GaS (gallium(II) sulfide) [P6$_3$/mmc, #194], initially NiAs-type by LDA => N(E) within ~0.2 eV of E$_F$ 0.295 states/eV per atom, mean magnitude of the group velocity on the Fermi surface 7.642 10⁵ m/s
Hf$_2$Ta$_3$C$_5$ (hafnium tantalum carbide) [R$\bar{3}$m, #166] by r2SCAN+rVV10 => N(E) within ~0.2 eV of E$_F$ 0.255 states/eV per atom
PtTi$_2$S$_4$Se$_2$ [P$\bar{3}$m1, #164] by r2SCAN+rVV10 (remark: doubtful: it includes the strain energy of another functional's geometry) => ΔH$_f$ -1.13 eV per atom
Ag$_3$Ca$_3$PAs$_2$ [P$\bar{6}$, #174], ε$_{biax}$ = +2.4% in the (0001) plane by GGA-PBEsol => unit-cell edge length a 7.205 angstrom, c-axis length 4.145 angstrom, theoretical density 5.566 g/cm³, average distance from each atom to its closest neighbor 2.798 angstrom, distance from calcium to the closest atom in its first coordination shell 2.973 angstrom, maximum distance from Ca to its first-shell neighbors 3.802 angstrom
Mo-Ta-W compound MoTaW$_2$ [P4/mmm, #123] by GGA-PBEsol => atomic volume 16.0 A^3/atom
ordered Mg$_{0.75}$Cd$_{0.125}$Zn$_{0.125}$O [P2/m, #10], ε$_{biax}$ = +1.5% in the (010) plane by vdW-DF-C09 => calculated min. direct gap 2.539 eV
Nb$_5$N$_6$ (niobium nitride) [P6$_3$/mcm, #193] by optB88-vdW (remark: doubtful: it includes the strain energy of another functional's geometry) => ΔH$_f$ -1.31 eV per atom
Ga4Al4N7As [Cm] by PET-OMat-S (machine-learned potential) => ΔH$_f$ -0.75 eV per atom